Simulation summary

BEEF-vdW gives Pd2AgCu3 in P4/mmm an E_f of -0.08 eV atom⁻¹.

PET-OMAD-S (machine-learned potential) predicts that orthorhombic Nb2VAu2 in Fmmm has a volume per atom of 16.4 Å3/atom.

PBEsol predicts that SrPdCd4 in F-43m (remark: doubtful: the cell is unstable against strain in DFT) has an elastic stiffness c11 of 96.02 GPa, an elastic stiffness c12 of 49.26 GPa and an elastic stiffness c44 of -23.63 GPa.

r²SCAN predicts that tetragonal Pb5Au2O8 in I4/mmm has a volume per atom of 15.9 Å3/atom.

HSE06 gives rhombohedral Pb3CdSe3Te in R3m (remark: without LO-TO splitting) an ω_max(Γ) of 151 cm⁻¹.

PBEsol gives ZnPt2In in Pmm2 a min. optical phonon freq. at Γ (imag. as negative) of 47.34 cm⁻¹.

AM05 predicts that Cd2Zn3Te5 in I-4m2 (+3.6% shear strain between [100] and [001]) has a strain energy per atom of 3.028 meV per atom and a shear stress of 0.835 GPa.

PBEsol predicts that rhombohedral CsSbBr6 in R-3 has a volume per atom of 34.3 Å3/atom.

MACE-MPA-0+D3(BJ) (machine-learned potential) gives rhombohedral BaPbI in R-3m (+1% uniaxial strain along [11-20]) (remark: without LO-TO splitting) an ω_max(Γ) of 114 cm⁻¹.

LDA gives tetragonal iron platinum in P4/mmm (on the lattice of TaPt) a min. optical phonon freq. at Γ (imag. as negative) of 110.7 cm⁻¹.

LDA gives rhombohedral BaAgBr6 in R-3m a theoretical bandgap of 0.00 eV.

r²SCAN gives monoclinic TlAuI2 in C2/m (-0.5% uniaxial strain along [001]) a volume per atom of 42.4 Å3/atom.

PBEsol predicts that orthorhombic SrHN in Cmcm (remark: without LO-TO splitting) has an ω_max(Γ) of 3207 cm⁻¹.

HSE06 predicts that monoclinic MoF2Cl2 in P2/c (at 4.5 GPa) has a theoretical bandgap of 1.60 eV.

LDA (VWN) predicts that NbMoS4 in Pm has a DOS near E_F (about ±0.4 eV) of 0.539 states/eV per atom.

PBEsol gives orthorhombic Ta5In3 in Cmmm a DOS near E_F (about ±0.2 eV) of 0.561 states/eV per atom, a Voigt–Reuss–Hill shear modulus of 67.63 GPa, an aggregate Young's modulus Y (VRH) of 178.6 GPa, a VRH Poisson's ratio of 0.321, an aggregate compressional wave velocity V_P of 4.283 km/s and a polycrystalline transverse sound velocity of 2.201 km/s.

r²SCAN predicts that tetragonal MgAg2SnTe4 in I-4 (+2.4% uniaxial strain along [100]) has a theoretical bandgap of 0.62 eV.

LAK gives TaW2CN2 in Amm2 a DOS near E_F (about ±0.2 eV) of 0.348 states/eV per atom.

r²SCAN predicts that KHCl2 in C2/c has a CBM effective mass of 0.47 mₑ.

PET-OMat-S (machine-learned potential) gives tetragonal Al6MoWCo4 in I4/mmm an E_f of -0.39 eV atom⁻¹.

PBEsol predicts that orthorhombic lanthanum diselenide in Immm (+2.25% biaxial strain in the (010) plane) has a min. optical phonon freq. at Γ (imag. as negative) of -38.89 cm⁻¹.

r²SCAN gives CaAl2Si2-type BaMg2As2 in P-3m1 a density of 4.136 g/cm3, an average nearest-neighbor distance of 2.829 Å, a lattice constant a of 4.481 Å, a unit cell dimension c of 7.755 Å and a minimum Mg–neighbor distance d_min of 2.699 Å.

PBEsol gives Ba2HgS2Br2 in C2/m an E_f of -1.66 eV atom⁻¹.

PBEsol predicts that trigonal SnGeSi in P3m1 has an E_f of 0.09 eV atom⁻¹.